First-principles data

ferroelectric orthorhombic hafnia, defect pair of a C dopant on an O site and a C dopant on an O site, charge +1, spin 1/2, on the O site with 4 Hf at a mean 2.18 Å and the O site with 4 Hf at a mean 2.18 Å, about C1 symmetry, nucleus: Hf with 6 O at 1.97 to 2.48 Å and 2 C at 2.27 to 2.29 Å, 2.27 Å from the atom with the most spin by hybrid DFT (HSE06) (remark: hardly checked against measurements for such a metal; the electron may be partly the host's own; the orbital term is left out, and may be large; the isotropic part lacks core polarization) -> isotropic component of the ¹⁷⁷Hf hyperfine tensor -21.4 MHz, ¹⁷⁷Hf dipolar HFC A_dip (A∥ = A_iso + 2A_dip) 6.02 MHz